crystal	system	theory	remark	stable defect charge at EF − EV = 0, with EV that of InP [e]	stable charge state for the Fermi level at the InP conduction band minimum [e]
an In dangling bond (backed by two P and one O) with Si in place of the In near the interface of Al2O3 on In-terminated InP(001)	0.3 Å into the InP from interface 2, the lower cation-terminated (001) face of InP against Al2O3	HSE06	one site in one model; shallow levels aren't counted; the defect moves or rebonds away from this site	2	1